First-principles data

According to r2SCAN+D3(BJ), P substituting for S (site 1 of 2) in Mo$_{4}$S$_{2}$Se$_{5}$Te (P3m1) (substitution level 1/6) has a substitutional energy of 1.59 eV.
At the SevenNet-0 (machine-learned potential) level, Se substituting for S (4-fold site) in NaS$_{2}$ (I-42d) (substitution level 1/16) shows a substitutional energy of 0.05 eV.
According to PET-OMat-S (machine-learned potential), Se substituting for Te (4-fold site) in a sheet of LaTe$_{3}$ (substitution level 1/24) (remark: doubtful: the cells may differ in a second way, such as a distortion that only some of them made, so their differences needn't come from the stated change) has a substitutional energy of -0.58 eV.
At the MACE-MPA-0 (machine-learned potential) level, Ti substituting for Ta in K$_{2}$TaNbO$_{6}$ (P4/mmm) (substitution level 1/4) shows a substitutional energy of 1.59 eV.
According to r2SCAN+rVV10, Si substituting for Sn in ilmenite-type MgSnO3 (R-3) (1 in 8) (remark: doubtful: it includes the strain energy of another functional's geometry) has a substitutional energy of -2.33 eV.
According to PBEsol, Se substituting for As in In2Al2P3As (Pm) (1 in 4) (remark: doubtful) has a substitutional energy of 0.00 eV.
According to r2SCAN, Sn substituting for Mo in WMo$_{2}$TaN$_{4}$ (P-6m2) (substitution level 1/8) (remark: doubtful) has a substitutional energy of 3.84 eV.
According to PBEsol, P substituting for Se (next to 1 Hg and 3 Mg) in MgHgSe2 (R3m) (1 in 14) has a substitutional energy of 2.30 eV.